Calculated properties

La8Ni3MnO17 (space group C2) by DFT (r2SCAN) → magnetic moment 0.31 μB/atom
orthorhombic Cr3LiO8 (space group Pnnm), ferromagnetically ordered by DFT (r2SCAN) → lattice constant a 6.223 Å, lattice constant b 8.204 Å, lattice constant c 5.447 Å, density 3.474 g/cm³, mean distance to the nearest neighbour 1.690 Å
Si by optB86b-vdW → bulk modulus 91 GPa [experiment: bulk modulus = 98 GPa (isothermal)]
hcp Cu (space group P63/mmc), +2.4% biaxial strain in the (11-20) plane, other dimensions held by DFT (PBEsol) (remark: without LO-TO splitting) → highest zone-center phonon 226 cm-1
14H-CSi, uniaxial [11-20] strain of -0.8% by DFT (PBEsol) → calculated band gap 1.61 eV [experiment: unstrained CSi (phase not stated): band gap = 3.0 eV (298 K)]
naquite (FeSi), uniaxial [001] strain of -2% by HSEsol (remark: doubtful: the step to a band edge, which was taken from another method's bands, may not hold here) → calculated band gap 1.32 eV [experiment: unstrained FeSi (P213): band gap = 0.04 eV (approximate value, correlation-induced gap)]
cubic CdCuSb (space group F-43m) by DFT (PBEsol) (remark: without LO-TO splitting) → highest zone-center phonon 154 cm-1
rhombohedral Ge2N4Si (space group R3m), under biaxial strain of +1.5% in the (0001) plane by DFT (r2SCAN) → electron effective mass 0.38 m_e
RuIrO4 (space group P-421m), +1.5% biaxial strain in the (110) plane by DFT (r2SCAN) → volume 10.8 Å³/atom
monoclinic ordered Ge0.5Si0.5O2 (space group C2) by HSE06@PBE → calculated band gap 6.18 eV
rhombohedral AlBiO3 (space group R-3), under biaxial strain of +2.4% in the (0001) plane by PBE+D3(BJ) → lowest optical phonon at the zone centre (negative if imaginary) 107.3 cm⁻¹
monoclinic ordered Ga0.8Al0.2P0.2As0.8 (space group Cm), +2.25% biaxial (001) strain at constant perpendicular cell length by DFT (PBEsol) → electron effective mass 0.04 m_e